[PBEsol] monoclinic Ba2La2O5 (C2/m, monoclinic): average volume per atom = 19.1 Å3/atom
[WC] MgHg4Se4Te (I-4m2), +3.6% biaxial strain in the (001) plane: average volume per atom = 30.5 Å3/atom
[WC] cubic MgLaAg2 (Fm-3m, cubic): electronic DOS in a window of about ±0.2 eV centered on the Fermi energy = 0.882 states/eV per atom, average electron speed at the Fermi level = 4.193 10⁵ m/s
[PET-OMAD-S (machine-learned potential)] NaAgS (P63/mmc): elastic modulus C44 = 12.66 GPa, Voigt-Reuss-Hill Poisson ratio ν_VRH = 0.337, polycrystalline longitudinal sound velocity = 3.606 km s⁻¹, speed of sound (shear waves, polycrystal) = 1.788 km s⁻¹, Debye temperature from elastic constants = 220.1 K
[HSE06] monoclinic SrScCuTe3 (P2_1/m, monoclinic) (remark: doubtful: it includes the strain energy of another functional's geometry): formation energy from the elements = -1.33 eV atom⁻¹
[r²SCAN] triclinic In5GaAl2O12 (P1, triclinic): calculated E_gap = 2.49 eV
[PBEsol] tetragonal W2RuIr (I4/mmm, tetragonal): product of resistivity and electron mean free path, averaged over directions = 5.798 10⁻¹⁶ Ω m², basal-plane ρλ = 5.034 10⁻¹⁶ Ω m², ρ × λ parallel to the c axis = 8.324 10⁻¹⁶ Ω m², Voigt-Reuss-Hill Poisson ratio ν_VRH = 0.289, polycrystalline longitudinal sound velocity = 5.534 km s⁻¹, speed of sound (shear waves, polycrystal) = 3.015 km s⁻¹
[mBEEF] tetragonal yttrium orthovanadate (I4_1/amd, tetragonal): formation energy from the elements = -3.32 eV atom⁻¹
[HSE06] CuAu2InSb2 (P-4m2), on the lattice of AgAu2InSb2: electronic DOS in a window of about ±0.2 eV centered on the Fermi energy = 0.271 states/eV per atom
[PBEsol] ZnPbP2 (I-42d), +2% biaxial strain in the (001) plane: strain energy = 5.106 meV/atom, mean in-plane normal stress in the tension-positive convention = 1.714 GPa
[GFN1-xTB (tight binding)] orthorhombic InGaAlP3 (C222_1, orthorhombic): lowest optical phonon frequency at Γ (imaginary shown as negative) = 63.42 1/cm
[PET-OMat-S (machine-learned potential)] MnPd5 (Cmmm): lowest optical phonon frequency at Γ (imaginary shown as negative) = 114.9 1/cm